Simulation summary

hafnium(IV) chloride in P2/c; GLLB-SC (remark: doubtful); directionally averaged hole effective mass (harmonic mean) 1.794 m0
In4Al4As7Sb in Pm, -1% biaxial strain in the (001) plane; HSE06@PBE; theoretical minimum vertical band gap 0.937 eV
cubic Rb2AgSbCl6, +2.4% biaxial strain in the (111) plane, other dimensions held; PBE0@PBE; theoretical band gap 3.0 eV
WRuN2 in P3m1; DFT-LDA; mean density of states in a window of roughly ±0.2 eV centred on E_F 0.563 states/eV per atom
CoNiCu in Imm2, +3% biaxial strain in the (100) plane, other dimensions held; DFT (PBE); mean density of states in a window of roughly ±0.2 eV centred on E_F 1.180 states/eV per atom; mean magnitude of the group velocity on the Fermi surface 2.366 10⁵ m/s; spin polarization around the Fermi energy -72.99 %; largest atomic spin magnetic moment 1.738 μB
InAlO3, sheet, on the lattice of GaAlO3; HSE06 hybrid DFT; theoretical minimum vertical band gap 2.772 eV
Nb4As3P in P1, P1 order with 50% unlike pairs; r2SCAN meta-GGA; formation energy per atom -0.9 eV/atom
hexagonal Y2O2S in P-3m1, +2% biaxial strain in the (11-20) plane; DFT (PBE); electron band mass 0.68 m0
ZrHf3Si4 in Pc; DFT (PBEsol); formation energy per atom -0.9 eV/atom
PdSn in Pnma, -1% biaxial strain in the (100) plane; r2SCAN meta-GGA (remark: doubtful); strain energy per atom 1.280 meV atom⁻¹
BiSbTe3, two-dimensional structure; HSE06@PBE; ionization potential (IP) 5.4 eV
Sr2TiSnO6 in Fm-3m; DFT (PBEsol) (remark: doubtful); directionally averaged hole effective mass (harmonic mean) 1.095 m0
Cs2Ca2Cl5Br in Cmmm; LDA (VWN) (remark: doubtful); directionally averaged hole effective mass (harmonic mean) 1.629 m0
ScAlN2 in P3m1, +1.5% biaxial strain in the (0001) plane; r2SCAN meta-GGA; theoretical minimum vertical band gap 3.697 eV
SiGeN2O in P2_1; DFT-LDA (remark: doubtful); directionally averaged hole effective mass (harmonic mean) 1.917 m0
TaNb3VN5 in Cm, -3.6% biaxial strain in the (001) plane; r2SCAN meta-GGA; distance from Nb to its farthest first-shell neighbor 2.317 Å; lattice strain perpendicular to the (001) planes 2.334 %